Calculated properties

| Formula | Space group | System | experiment | Method | Remark | Result |
|---|---|---|---|---|---|---|
| AlN | - | under uniaxial strain of +2.4% in the [11-20] direction | unstrained AlN (P63mc): electronic permittivity = 4.6 | DFT (PBE) | - | mean high-frequency relative permittivity 4.549 |
| CuAu-ordered Ga2PAs | P-4m2 | - | - | DFT (PBEsol) | doubtful | mean high-frequency relative permittivity 12.04 |
| rhombohedral ordered Mg0.5Hg0.5S | R3m | - | - | DFT (PBE) | doubtful | mean high-frequency relative permittivity 6.770; zero-frequency electronic refractive index (directional average) 2.602 |
| orthorhombic SrPbTi2O6 | Pmm2 | - | Pb0.5Sr0.5TiO3 (alloy): refractive index = 2.27 (film, at 532 nm) | DFT-LDA | - | mean high-frequency relative permittivity 6.492; zero-frequency electronic refractive index (directional average) 2.548 |
| tetragonal MgBr2 | P4_2/mnm | - | - | PBEsol+D3(BJ)-ATM | - | mean high-frequency relative permittivity 3.731 |
| rock-salt NaBr | Fm-3m | at 4 GPa | NaBr (Fm-3m) at ambient pressure: refractive index = 1.615 (n infinity, electronic limit, no wavelength); NaBr (NaCl structure, Fm-3m) at ambient pressure: electronic permittivity = 2.62 (square of refractive index) | DFT (PBE) | - | mean high-frequency relative permittivity 2.999; zero-frequency electronic refractive index (directional average) 1.732; Δn (ne − no) 0.000 |
| tetragonal MgTiO3 | I4/mcm | - | MgTiO3 (geikielite (hexagonal), R-3): refractive index = 2.19 (mean index) | PBE+U | - | mean high-frequency relative permittivity 5.612; zero-frequency electronic refractive index (directional average) 2.369; Δn (ne − no) 0.000 |
| NaCl-type RbI | - | at 1 GPa | RbI (Fm-3m) at ambient pressure: electronic permittivity = 2.6 (square of refractive index) | DFT (PBE) | - | mean high-frequency relative permittivity 2.840 |